According to DFT-PBEsol, a sheet of NbMo3O8 (remark: doubtful: the cell and its end members may not have kept one structure) has an enthalpy of mixing from the two-dimensional end members MoO$_2$ and NbO$_2$ of the same structure type of -14.15 meV/atom.